crystal & functional & remark & activation barrier from the adsorbed reactant [eV] \\
\hline
splitting of chemisorbed CHNH into adsorbed CNH and a hydrogen adatom on Si-terminated C54-type TiSi$_{2}$(111) & rev-vdW-DF2 & this method missed its lab check & 1.39 \\